Computed values

| formula | system | functional | remark | log10 of the rate constant in cm³ molecule⁻¹ s⁻¹ (100 °C, high-pressure limit) | log10 of the rate constant in cm³ molecule⁻¹ s⁻¹ (200 °C, high-pressure limit) | log10 of the rate constant in cm³ molecule⁻¹ s⁻¹ (300 °C, high-pressure limit) | log10 of the rate constant in cm³ molecule⁻¹ s⁻¹ (400 °C, high-pressure limit) |
|---|---|---|---|---|---|---|---|
| the gas-phase addition MoO2I2 + H2 → MoH(O)(OH)I2 | - | transition-state theory with Eckart tunneling on ωB97M-V//ωB97X-D3(BJ) | not checked against measurements; may be far slower at low pressure | -35.0 | -30.5 | -27.3 | -25.0 |
| exchange reaction AlH(CH3)2(g) + SiCl4(g) → AlH(CH3)Cl(g) + SiCl3CH3(g) | - | transition-state theory with Eckart tunneling on ωB97M-V//ωB97X-D3(BJ) | not checked against measurements | -26.8 | -24.3 | -22.7 | -21.5 |
| the gas-phase reaction WCl5 + cyclo[NHSiH2NHSiH2] → W(NHSiH2NHSiH2Cl)Cl4 | second reactant: a molecular model of a silazane ring of two Si; surface modeled: silicon nitride | transition-state theory with Eckart tunneling on PBE0-D3(BJ)//ωB97X-D3(BJ) | not checked against measurements; a structure keeps a stray imaginary mode; overstated, as the saddle lies below the reactants; strong spin-orbit coupling is left out | -9.6 | -9.6 | -10.0 | -10.6 |
| exchange reaction WOF4(g) + Si2H6(g) → WH(O)F3(g) + SiH3SiH2F(g) | - | transition-state theory with Eckart tunneling on PW6B95-D3(BJ)//ωB97X-D3(BJ) (ωB97X-V for some structures) | not checked against measurements | -24.7 | -22.5 | -21.0 | -19.9 |